First-principles data

Calculations on W on Hf's site next to interstitial O in monoclinic HfO2 (P21/c) (charge +1, spin 1/2, about C1 symmetry, nucleus: O with 3 Hf at 2.05 to 2.11 Å, 4.35 Å from the atom with the most spin) with DD-PBE0 on HSE06 geometries (remark: this charge is never the stable one) yield an isotropic ¹⁷O hyperfine coupling a of -5.19 MHz, an axial ¹⁷O hyperfine coupling b (A∥ = a + 2b) of -3.01 MHz and a net spin on the atom (in its Voronoi cell) of 0.016 electrons.
Calculations on the Ga–vacancy complex (Ga_Al–Vac_O) in theta-aluminum oxide (charge +1, spin 1/2, on the Al site with 4 O at a mean 1.77 Å and the O site with 3 Al at a mean 1.83 Å, about Cs symmetry, nucleus: O with 3 Al at 1.76 to 1.83 Å, 3.34 Å from the atom with the most spin, mean of 2 alike) with r2SCAN on HSE06 geometries (remark: this charge is never the stable one; in a test radical the isotropic part was over 25% off the all-electron value) yield an isotropic ¹⁷O hyperfine coupling a of -11.4 MHz and an axial ¹⁷O hyperfine coupling b (A∥ = a + 2b) of -2.80 MHz.